Relaxed structures from a DFT study of Si on P's site in GaP (F-43m)

They can include metastable forms and reference structures, such as a clean host or a free molecule. Learned potentials proposed many of the starting structures, and made any amorphous part.

A periodic cell (Ga128P127Si, net moment 1 μB), relaxed in HSE06:
256
Lattice="-10.9302 10.9302 10.9302 10.9302 -10.9302 10.9302 10.9302 10.9302 -10.9302" pbc="T T T"
Ga 10.882 8.204 -8.204
Ga 8.192 10.92 -8.184
P 6.827 6.827 -6.827
P 12.282 6.832 -6.832
P 9.54 9.555 -6.805
P 6.828 12.298 -6.829
Ga 5.461 5.463 -5.463
Ga 10.927 5.464 -5.464
Ga 5.462 10.929 -5.462
Ga 8.18 8.197 -5.448
P 6.831 4.098 -4.099
P 12.296 4.097 -4.097
P 4.097 6.832 -4.098
P 9.561 6.83 -4.096
P 6.819 9.565 -4.087
Ga 5.467 2.732 -2.732
Ga 10.929 2.732 -2.732
Ga 16.394 2.733 -2.733
Ga 2.734 5.467 -2.731
Ga 8.197 5.464 -2.731
Ga 13.662 5.467 -2.737
Ga 5.458 8.198 -2.725
Ga 10.93 8.198 -2.736
Ga 2.731 10.931 -2.732
Ga 8.197 10.931 -2.732
Ga 5.466 13.661 -2.733
P 1.385 1.368 -1.368
P 6.832 1.366 -1.366
P 12.296 1.365 -1.366
P 17.764 1.362 -1.363
P 4.101 4.102 -1.368
P 9.565 4.099 -1.366
P 15.029 4.099 -1.367
P 1.365 6.832 -1.366
P 6.831 6.833 -1.366
P 12.297 6.832 -1.368
P 4.094 9.566 -1.362
P 9.564 9.564 -1.367
P 1.366 12.297 -1.366
P 6.831 12.296 -1.365
P 4.1 15.026 -1.37
Ga 5.46 0.001 -0.001
Ga 10.928 -0.001 0.001
Ga 16.393 -0.004 0.003
Ga 2.746 2.738 0.01
Ga 8.198 2.733 -0.001
Ga 13.661 2.732 0
Ga 0.003 5.467 0.003
Ga 5.468 5.467 0.001
Ga 10.931 5.466 -0.001
Ga 2.731 8.198 0.002
Ga 8.198 8.199 -0.001
Ga 0 10.932 0.001
Ga 5.464 10.931 0.001
Ga 2.732 13.666 0
Si 1.397 -1.398 1.398
P 6.829 -1.365 1.365
P 12.295 -1.367 1.367
P 17.76 -1.369 1.369
P -1.368 1.368 1.385
P 4.125 1.391 1.375
P 9.563 1.366 1.366
P 15.028 1.366 1.366
P 1.369 4.1 1.369
P 6.843 4.111 1.365
P 12.296 4.099 1.365
P -1.366 6.832 1.366
P 4.099 6.832 1.367
P 9.568 6.836 1.365
P 1.367 9.565 1.367
P 6.831 9.565 1.366
P -1.366 12.298 1.366
P 4.098 12.298 1.367
P 1.365 15.031 1.365
Ga 5.45 -2.725 2.725
Ga 10.928 -2.733 2.733
Ga 16.394 -2.736 2.736
Ga 2.726 0.048 2.726
Ga 8.194 0 2.732
Ga 13.662 -0.003 2.731
Ga 0.01 2.738 2.746
Ga 10.929 2.732 2.731
Ga 16.393 2.73 2.734
Ga 5.482 2.75 2.733
Ga -2.731 5.467 2.734
Ga 2.736 5.466 2.736
Ga 8.205 5.472 2.732
Ga 13.662 5.464 2.732
Ga 0.002 8.198 2.731
Ga 5.466 8.198 2.732
Ga 10.933 8.199 2.732
Ga -2.732 10.931 2.731
Ga 2.733 10.933 2.733
Ga 8.198 10.931 2.731
Ga 0 13.666 2.732
Ga 5.462 13.667 2.732
Ga 2.725 16.41 2.725
P 6.825 -4.095 4.095
P 12.296 -4.099 4.099
P 4.098 -1.352 4.098
P 9.562 -1.367 4.099
P 15.028 -1.367 4.099
P 1.375 1.391 4.125
P 6.834 1.369 4.1
P 12.295 1.362 4.094
P -1.368 4.102 4.102
P 4.103 4.103 4.103
P 9.564 4.099 4.097
P 15.028 4.097 4.097
P -4.098 6.832 4.097
P 1.367 6.832 4.099
P 6.832 6.833 4.098
P 12.297 6.831 4.098
P -1.362 9.566 4.094
P 4.099 9.564 4.099
P 9.564 9.565 4.098
P 1.367 12.298 4.099
P 6.831 12.297 4.099
P -1.37 15.026 4.1
P 4.094 15.035 4.095
Ga 5.461 -5.461 5.461
Ga 10.928 -5.464 5.464
Ga 2.725 -2.725 5.45
Ga 8.193 -2.732 5.463
Ga 13.662 -2.732 5.466
Ga -0.001 0.001 5.46
Ga 5.466 0.003 5.466
Ga 10.929 -0.001 5.464
Ga -2.732 2.732 5.467
Ga 8.199 2.733 5.466
Ga 13.662 2.725 5.458
Ga 2.733 2.75 5.482
Ga -5.464 5.463 5.462
Ga 0.001 5.468 5.468
Ga 5.467 5.469 5.467
Ga 10.931 5.462 5.463
Ga -2.725 8.198 5.458
Ga 2.732 8.199 5.466
Ga 8.199 8.196 5.463
Ga -5.463 10.929 5.463
Ga 0.001 10.932 5.464
Ga 5.464 10.932 5.464
Ga -2.734 13.661 5.466
Ga 2.732 13.667 5.463
P 6.831 -6.831 6.831
P 12.3 -6.83 6.83
P 4.094 -4.095 6.825
P 9.563 -4.099 6.831
P 1.365 -1.365 6.829
P 6.833 -1.366 6.833
P 12.295 -1.366 6.831
P -1.367 1.366 6.833
P 4.1 1.369 6.834
P 9.564 1.365 6.831
P 15.027 1.366 6.831
P -4.099 4.098 6.831
P 1.365 4.111 6.844
P 6.831 4.099 6.832
P 12.295 4.087 6.819
P -6.828 6.827 6.827
P -1.366 6.833 6.831
P 4.098 6.833 6.833
P 9.563 6.829 6.828
P -4.087 9.565 6.819
P 1.366 9.565 6.831
P 6.83 9.56 6.83
P -6.829 12.298 6.828
P -1.366 12.296 6.831
P 4.099 12.297 6.831
Ga 10.929 -8.192 8.192
Ga 8.197 -5.465 8.197
Ga 5.462 -2.732 8.194
Ga 10.93 -2.732 8.198
Ga 2.732 0 8.195
Ga 8.198 0.001 8.198
Ga -0.001 2.733 8.198
Ga 5.466 2.733 8.199
Ga 10.929 2.732 8.197
Ga 13.663 5.448 8.18
Ga -2.731 5.464 8.197
Ga 2.732 5.472 8.205
Ga 8.198 5.463 8.198
Ga -5.448 8.197 8.18
Ga -0.001 8.199 8.198
Ga 5.463 8.196 8.2
Ga 10.94 8.184 8.192
Ga -8.184 10.92 8.192
Ga -2.732 10.931 8.197
Ga 2.731 10.931 8.198
Ga 8.192 10.931 8.192
P 12.305 6.805 9.539
P -6.806 9.555 9.54
P 9.568 -6.834 9.568
P 6.831 -4.099 9.563
P 4.098 -1.367 9.562
P 9.564 -1.366 9.565
P 1.366 1.366 9.563
P 6.831 1.365 9.564
P -1.366 4.099 9.565
P 4.097 4.099 9.565
P 9.564 4.098 9.564
P -4.096 6.83 9.561
P 1.364 6.836 9.568
P 6.828 6.829 9.563
P 9.562 9.545 9.562
P -1.368 9.564 9.564
P 4.098 9.565 9.564
Ga 10.886 -10.886 10.886
Ga 8.192 -8.193 10.93
Ga 5.464 -5.464 10.928
Ga 2.733 -2.733 10.928
Ga 8.198 -2.732 10.93
Ga 0 -0.001 10.928
Ga 5.464 -0.001 10.929
Ga -2.732 2.732 10.929
Ga 2.731 2.732 10.929
Ga 8.197 2.732 10.929
Ga -5.464 5.464 10.927
Ga -0.002 5.466 10.931
Ga 5.463 5.462 10.931
Ga 10.929 5.47 10.929
Ga -8.205 8.204 10.882
Ga -2.736 8.198 10.93
Ga 2.732 8.199 10.933
Ga 8.192 8.184 10.94
P 6.83 -6.83 12.3
P 4.099 -4.099 12.296
P 1.367 -1.367 12.295
P 6.831 -1.366 12.296
P -1.366 1.365 12.296
P 4.094 1.362 12.295
P -4.097 4.097 12.296
P 1.365 4.099 12.296
P 6.819 4.087 12.295
P -6.833 6.832 12.282
P -1.368 6.832 12.297
P 4.098 6.831 12.297
P 9.539 6.805 12.305
Ga 5.466 -2.732 13.662
Ga 2.731 -0.003 13.662
Ga -0.001 2.732 13.662
Ga 5.458 2.725 13.662
Ga 8.18 5.448 13.664
Ga -2.737 5.467 13.662
Ga 2.731 5.464 13.662
P 4.099 -1.367 15.028
P 1.365 1.366 15.028
P 6.831 1.366 15.027
P -1.367 4.099 15.029
P 4.097 4.097 15.028
Ga 2.736 -2.736 16.394
Ga 0.003 -0.004 16.393
Ga -2.734 2.733 16.395
Ga 2.734 2.731 16.393
P 1.369 -1.369 17.76
P -1.363 1.362 17.764

A periodic cell (Ga128P127Si, charge -1), relaxed in HSE06:
256
Lattice="-10.9302 10.9302 10.9302 10.9302 -10.9302 10.9302 10.9302 10.9302 -10.9302" pbc="T T T"
Ga 10.937 8.205 -8.205
Ga 8.212 10.931 -8.198
P 6.831 6.83 -6.83
P 12.285 6.819 -6.819
P 9.551 9.552 -6.819
P 6.832 12.296 -6.833
Ga 5.466 5.466 -5.467
Ga 10.937 5.459 -5.459
Ga 8.191 8.204 -5.458
Ga 5.467 10.932 -5.466
P 6.831 4.099 -4.099
P 12.296 4.09 -4.09
P 4.098 6.832 -4.098
P 9.562 6.83 -4.099
P 6.822 9.565 -4.09
P 4.098 12.296 -4.1
Ga 5.464 2.732 -2.732
Ga 10.931 2.728 -2.728
Ga 16.395 2.731 -2.732
Ga 2.734 5.463 -2.733
Ga 8.198 5.466 -2.734
Ga 13.664 5.465 -2.735
Ga 5.46 8.199 -2.728
Ga 10.931 8.199 -2.74
Ga 2.731 10.932 -2.732
Ga 8.198 10.932 -2.735
Ga 5.464 13.663 -2.732
P 6.83 1.365 -1.365
P 12.297 1.362 -1.362
P 17.761 1.368 -1.369
P 4.097 4.097 -1.366
P 9.564 4.098 -1.366
P 15.028 4.1 -1.366
P 1.366 6.829 -1.366
P 6.83 6.832 -1.366
P 12.296 6.832 -1.369
P 4.095 9.564 -1.363
P 9.565 9.564 -1.369
P 1.366 12.298 -1.366
P 6.832 12.296 -1.366
P 4.101 15.029 -1.368
P 1.378 17.748 -1.379
Ga 0.005 -0.006 0.006
Ga 5.451 0 0
Ga 10.928 -0.002 0.001
Ga 16.402 -0.001 0.001
Ga 2.732 2.718 0
Ga 8.196 2.732 -0.002
Ga 13.664 2.732 0.001
Ga 0 5.458 0.001
Ga 5.464 5.463 -0.002
Ga 10.931 5.466 -0.002
Ga 2.73 8.196 0.001
Ga 8.198 8.199 -0.002
Ga 0.001 10.932 0.001
Ga 5.464 10.932 0.001
Ga 2.731 13.67 0.001
Ga 0 16.409 0
Si 1.366 -1.365 1.365
P 6.826 -1.367 1.366
P 12.296 -1.366 1.366
P 17.767 -1.366 1.366
P 4.112 1.379 1.378
P 9.561 1.365 1.366
P 15.031 1.366 1.366
P 1.366 4.093 1.366
P 6.84 4.108 1.365
P 12.296 4.099 1.366
P -1.366 6.829 1.366
P 4.097 6.829 1.366
P 9.567 6.835 1.365
P 1.366 9.564 1.366
P 6.831 9.563 1.366
P -1.366 12.299 1.366
P 4.098 12.298 1.366
P 1.366 15.035 1.366
P -1.379 17.749 1.378
Ga 5.451 -2.733 2.733
Ga 10.928 -2.731 2.731
Ga 16.402 -2.731 2.731
Ga 2.725 -0.007 2.726
Ga 8.191 -0.001 2.731
Ga 13.664 -0.001 2.731
Ga -0.001 2.718 2.732
Ga 5.472 2.739 2.726
Ga 10.928 2.732 2.731
Ga 16.397 2.733 2.734
Ga -2.733 5.463 2.734
Ga 2.731 5.458 2.731
Ga 8.202 5.469 2.731
Ga 13.661 5.466 2.734
Ga 0.001 8.196 2.731
Ga 5.464 8.196 2.731
Ga 10.931 8.199 2.734
Ga -2.732 10.932 2.731
Ga 2.73 10.932 2.731
Ga 8.198 10.929 2.734
Ga 0.001 13.67 2.731
Ga 5.465 13.664 2.734
Ga 2.733 16.409 2.732
P 6.83 -4.098 4.098
P 12.297 -4.095 4.095
P 4.111 -1.355 4.112
P 9.562 -1.366 4.098
P 15.031 -1.366 4.098
P 1.377 1.379 4.112
P 6.831 1.368 4.101
P 12.295 1.362 4.095
P -1.366 4.098 4.097
P 4.1 4.099 4.1
P 9.564 4.099 4.098
P 15.028 4.098 4.098
P -4.099 6.832 4.098
P 1.366 6.829 4.098
P 6.831 6.832 4.098
P 12.296 6.832 4.101
P -1.363 9.565 4.095
P 4.094 9.563 4.095
P 9.564 9.564 4.101
P -4.1 12.296 4.098
P 1.366 12.298 4.098
P 6.83 12.295 4.098
P -1.368 15.029 4.1
P 4.098 15.03 4.098
Ga 5.464 -5.465 5.464
Ga 10.932 -5.461 5.46
Ga 2.732 -2.733 5.451
Ga 8.196 -2.734 5.465
Ga 13.665 -2.731 5.464
Ga -0.001 0 5.451
Ga 5.472 -0.007 5.472
Ga 10.928 -0.001 5.464
Ga -2.732 2.732 5.464
Ga 2.726 2.739 5.472
Ga 8.197 2.731 5.464
Ga 13.661 2.728 5.46
Ga -5.467 5.466 5.466
Ga -0.002 5.463 5.465
Ga 5.464 5.464 5.464
Ga 10.928 5.465 5.467
Ga -2.729 8.199 5.461
Ga 2.731 8.196 5.464
Ga 8.197 8.196 5.467
Ga -5.466 10.932 5.467
Ga 0.001 10.932 5.464
Ga 5.46 10.928 5.46
Ga -2.732 13.664 5.464
Ga 2.734 13.665 5.465
P 6.831 -6.832 6.831
P 12.297 -6.822 6.822
P 4.098 -4.098 6.83
P 9.564 -4.099 6.831
P 1.366 -1.366 6.826
P 6.84 -1.367 6.84
P 12.296 -1.367 6.831
P -1.365 1.365 6.83
P 4.101 1.368 6.831
P 9.564 1.366 6.832
P -4.099 4.099 6.831
P 1.365 4.108 6.84
P 6.831 4.099 6.831
P 12.296 4.09 6.822
P -6.83 6.83 6.831
P -1.366 6.832 6.831
P 4.098 6.832 6.832
P 9.565 6.832 6.832
P -4.091 9.565 6.823
P 1.366 9.564 6.831
P 6.822 9.563 6.822
P -6.833 12.295 6.833
P -1.366 12.296 6.832
P 4.098 12.296 6.83
Ga 10.936 -8.191 8.19
Ga 8.198 -5.466 8.199
Ga 5.465 -2.734 8.196
Ga 10.931 -2.735 8.198
Ga 2.731 -0.001 8.191
Ga 8.202 -0.002 8.202
Ga -0.002 2.732 8.196
Ga 5.464 2.731 8.197
Ga 10.928 2.734 8.198
Ga -2.734 5.466 8.199
Ga 2.731 5.47 8.202
Ga 8.198 5.466 8.198
Ga 13.656 5.458 8.191
Ga -5.459 8.204 8.191
Ga -0.002 8.199 8.198
Ga 5.466 8.196 8.198
Ga 10.93 8.198 8.212
Ga -8.198 10.93 8.212
Ga -2.735 10.932 8.198
Ga 2.734 10.929 8.198
Ga 8.19 10.924 8.19
P 9.55 9.576 9.55
P 12.284 -9.55 9.55
P 9.561 -6.831 9.562
P 6.83 -4.098 9.564
P 4.098 -1.366 9.562
P 9.568 -1.367 9.568
P 1.366 1.365 9.562
P 6.832 1.366 9.564
P -1.366 4.098 9.564
P 4.098 4.1 9.564
P 9.565 4.1 9.565
P -4.099 6.829 9.562
P 1.365 6.835 9.568
P 6.832 6.833 9.565
P -6.819 9.552 9.551
P -1.369 9.564 9.565
P 4.1 9.564 9.564
Ga 8.189 -8.19 10.937
Ga 5.46 -5.46 10.932
Ga 2.73 -2.731 10.928
Ga 8.198 -2.734 10.931
Ga 0.001 -0.002 10.928
Ga 5.464 -0.001 10.928
Ga -2.728 2.728 10.931
Ga 2.731 2.732 10.928
Ga 8.198 2.734 10.928
Ga -5.458 5.458 10.937
Ga -0.002 5.466 10.931
Ga 5.467 5.465 10.928
Ga -8.205 8.204 10.937
Ga -2.74 8.199 10.931
Ga 2.734 8.199 10.932
Ga 8.212 8.198 10.93
P 9.55 -9.55 12.284
P 6.821 -6.822 12.297
P 4.094 -4.095 12.297
P 1.366 -1.366 12.296
P 6.831 -1.366 12.296
P -1.363 1.362 12.297
P 4.095 1.362 12.296
P -4.09 4.089 12.297
P 1.366 4.099 12.296
P 6.822 4.09 12.296
P -6.818 6.818 12.285
P -1.368 6.832 12.296
P 4.101 6.832 12.296
Ga 5.464 -2.731 13.665
Ga 2.731 -0.002 13.665
Ga 0.001 2.732 13.664
Ga 5.46 2.728 13.661
Ga -2.735 5.465 13.664
Ga 2.734 5.466 13.661
Ga 8.191 5.458 13.656
P 4.097 -1.366 15.031
P 1.366 1.365 15.031
P -1.366 4.099 15.028
P 4.098 4.098 15.028
Ga 2.731 -2.731 16.402
Ga 0 -0.001 16.402
Ga -2.732 2.731 16.396
Ga 2.734 2.732 16.397
P 1.366 -1.366 17.767
P -1.369 1.368 17.761

A periodic cell (Ga128P127Si, charge -1), relaxed in DD-r2SCAN (10.7% exact exchange):
256
Lattice="-10.8878 10.8878 10.8878 10.8878 -10.8878 10.8878 10.8878 10.8878 -10.8878" pbc="T T T"
Ga 10.895 8.173 -8.173
Ga 8.18 10.888 -8.166
P 6.804 6.803 -6.803
P 12.236 6.792 -6.792
P 9.514 9.515 -6.792
P 6.806 12.248 -6.806
Ga 5.444 5.445 -5.445
Ga 10.894 5.437 -5.437
Ga 8.159 8.172 -5.437
Ga 5.445 10.889 -5.444
P 6.804 4.083 -4.082
P 12.248 4.074 -4.074
P 4.082 6.805 -4.082
P 9.524 6.803 -4.083
P 6.795 9.527 -4.074
P 4.082 12.248 -4.083
Ga 5.443 2.721 -2.721
Ga 10.889 2.717 -2.717
Ga 16.332 2.721 -2.721
Ga 2.723 5.442 -2.722
Ga 8.166 5.445 -2.722
Ga 13.611 5.444 -2.724
Ga 5.439 8.167 -2.717
Ga 10.888 8.167 -2.729
Ga 2.72 10.89 -2.721
Ga 8.165 10.889 -2.724
Ga 5.442 13.61 -2.721
P 6.803 1.36 -1.36
P 12.249 1.357 -1.357
P 17.692 1.363 -1.363
P 4.081 4.082 -1.36
P 9.527 4.082 -1.36
P 14.97 4.084 -1.36
P 1.36 6.803 -1.36
P 6.804 6.805 -1.36
P 12.248 6.806 -1.363
P 4.078 9.528 -1.357
P 9.527 9.527 -1.363
P 6.805 12.248 -1.36
P 1.361 12.251 -1.36
P 4.084 14.971 -1.363
P 1.372 17.68 -1.373
Ga 0.007 -0.007 0.008
Ga 5.429 0 0
Ga 10.885 -0.002 0.002
Ga 16.338 -0.001 0.001
Ga 2.721 2.708 0
Ga 8.163 2.722 -0.001
Ga 13.611 2.721 0.001
Ga 0.001 5.437 0.001
Ga 5.443 5.442 -0.001
Ga 10.888 5.445 -0.001
Ga 2.72 8.164 0.002
Ga 8.166 8.167 -0.001
Ga 0.001 10.89 0.002
Ga 5.443 10.89 0.001
Ga 2.72 13.617 0.001
Ga -0.001 16.346 0
Si 1.36 -1.361 1.361
P 6.799 -1.361 1.361
P 12.248 -1.361 1.361
P 17.698 -1.361 1.361
P 4.095 1.374 1.373
P 9.524 1.36 1.361
P 14.972 1.36 1.361
P 1.36 4.077 1.361
P 6.813 4.092 1.361
P 12.248 4.083 1.361
P -1.361 6.803 1.361
P 4.082 6.803 1.361
P 9.53 6.809 1.36
P 1.36 9.527 1.361
P 6.804 9.527 1.361
P -1.361 12.251 1.361
P 4.082 12.251 1.361
P 1.36 14.976 1.361
P -1.374 17.68 1.373
Ga 5.429 -2.722 2.722
Ga 10.885 -2.721 2.721
Ga 16.338 -2.721 2.721
Ga 2.714 -0.007 2.715
Ga 8.158 -0.001 2.721
Ga 13.611 -0.002 2.721
Ga -0.001 2.708 2.722
Ga 5.45 2.729 2.716
Ga 10.886 2.721 2.721
Ga 16.333 2.722 2.724
Ga -2.722 5.442 2.724
Ga 2.72 5.437 2.721
Ga 8.17 5.448 2.721
Ga 13.608 5.445 2.724
Ga 0.001 8.164 2.721
Ga 5.443 8.164 2.721
Ga 10.889 8.167 2.724
Ga -2.722 10.89 2.721
Ga 2.72 10.89 2.721
Ga 8.166 10.887 2.724
Ga 0.001 13.617 2.721
Ga 5.443 13.612 2.724
Ga 2.721 16.346 2.722
P 6.803 -4.082 4.082
P 12.249 -4.079 4.079
P 9.524 -1.361 4.082
P 14.972 -1.361 4.082
P 4.095 -1.349 4.096
P 1.372 1.374 4.096
P 6.804 1.363 4.085
P 12.247 1.357 4.079
P -1.36 4.082 4.082
P 4.084 4.083 4.085
P 9.527 4.084 4.083
P 14.97 4.082 4.083
P -4.083 6.805 4.083
P 1.361 6.803 4.082
P 6.805 6.805 4.083
P 12.248 6.806 4.085
P -1.358 9.528 4.079
P 4.078 9.526 4.079
P 9.527 9.527 4.085
P -4.084 12.248 4.083
P 6.804 12.248 4.083
P 1.36 12.251 4.082
P -1.364 14.971 4.085
P 4.081 14.972 4.082
Ga 5.443 -5.443 5.443
Ga 10.889 -5.439 5.44
Ga 2.721 -2.722 5.43
Ga 8.163 -2.724 5.444
Ga 13.611 -2.721 5.443
Ga -0.001 0 5.43
Ga 10.886 -0.001 5.443
Ga -2.722 2.721 5.443
Ga 8.165 2.721 5.443
Ga 13.608 2.717 5.44
Ga -5.445 5.445 5.445
Ga -0.002 5.442 5.444
Ga 5.442 5.443 5.443
Ga 10.886 5.444 5.446
Ga -2.718 8.167 5.44
Ga 2.72 8.164 5.443
Ga 8.165 8.164 5.446
Ga -5.445 10.889 5.446
Ga 0.001 10.89 5.443
Ga 5.439 10.886 5.44
Ga -2.722 13.61 5.443
Ga 2.723 13.612 5.444
Ga 5.45 -0.007 5.451
Ga 2.715 2.729 5.451
P 6.804 -6.805 6.805
P 12.248 -6.796 6.796
P 4.081 -4.082 6.804
P 9.527 -4.082 6.804
P 1.36 -1.361 6.799
P 6.813 -1.361 6.814
P 12.248 -1.361 6.805
P -1.36 1.36 6.804
P 4.084 1.363 6.805
P 9.527 1.36 6.806
P -4.083 4.083 6.805
P 1.36 4.092 6.814
P 6.805 4.083 6.805
P 12.248 4.074 6.796
P -6.804 6.803 6.805
P -1.361 6.805 6.804
P 4.082 6.805 6.806
P 9.528 6.806 6.806
P -4.075 9.527 6.796
P 1.36 9.527 6.805
P 6.795 9.527 6.796
P -6.807 12.248 6.806
P -1.361 12.248 6.806
P 4.082 12.248 6.804
Ga 10.894 -8.159 8.159
Ga 8.166 -5.445 8.167
Ga 5.443 -2.723 8.164
Ga 10.888 -2.724 8.167
Ga 2.72 -0.001 8.159
Ga 8.17 -0.001 8.171
Ga -0.002 2.722 8.164
Ga 5.442 2.721 8.165
Ga 10.886 2.724 8.166
Ga -2.723 5.445 8.167
Ga 2.72 5.448 8.171
Ga 8.166 5.445 8.167
Ga 13.603 5.437 8.159
Ga -5.438 8.172 8.159
Ga -0.002 8.167 8.167
Ga 5.445 8.164 8.166
Ga 10.887 8.166 8.18
Ga -8.167 10.888 8.18
Ga -2.724 10.889 8.166
Ga 2.723 10.887 8.167
Ga 8.159 10.881 8.159
P 12.236 -9.514 9.514
P 9.524 -6.805 9.525
P 6.804 -4.082 9.528
P 4.082 -1.361 9.525
P 9.53 -1.362 9.531
P 1.361 1.36 9.525
P 6.805 1.36 9.528
P -1.361 4.082 9.528
P 4.082 4.084 9.528
P 9.528 4.084 9.528
P -4.083 6.803 9.525
P 1.36 6.809 9.531
P 6.806 6.806 9.528
P -6.793 9.515 9.514
P -1.364 9.527 9.528
P 4.084 9.527 9.528
P 9.514 9.539 9.514
Ga 8.159 -8.159 10.895
Ga 5.439 -5.439 10.889
Ga 2.72 -2.72 10.886
Ga 8.166 -2.724 10.889
Ga 0.001 -0.002 10.886
Ga 5.443 -0.001 10.886
Ga -2.718 2.717 10.889
Ga 2.72 2.721 10.886
Ga 8.165 2.724 10.887
Ga -5.438 5.437 10.895
Ga -0.002 5.445 10.889
Ga 5.445 5.444 10.887
Ga -8.174 8.173 10.895
Ga -2.73 8.167 10.889
Ga 2.723 8.167 10.89
Ga 8.18 8.166 10.888
P 9.514 -9.514 12.237
P 6.795 -6.796 12.249
P 4.078 -4.079 12.25
P 1.36 -1.361 12.249
P 6.804 -1.361 12.249
P -1.358 1.357 12.25
P 4.078 1.357 12.248
P -4.075 4.074 12.249
P 1.36 4.083 12.249
P 6.795 4.074 12.249
P -6.793 6.792 12.237
P -1.364 6.806 12.249
P 4.084 6.806 12.249
Ga 5.443 -2.721 13.612
Ga 2.72 -0.002 13.612
Ga 0 2.721 13.612
Ga 5.439 2.717 13.609
Ga -2.724 5.444 13.612
Ga 2.723 5.445 13.609
Ga 8.159 5.437 13.603
P 4.082 -1.361 14.973
P 1.36 1.36 14.973
P -1.361 4.084 14.97
P 4.082 4.082 14.971
Ga 2.72 -2.721 16.339
Ga 0.001 -0.001 16.339
Ga -2.722 2.721 16.333
Ga 2.723 2.722 16.334
P 1.36 -1.361 17.699
P -1.364 1.363 17.693
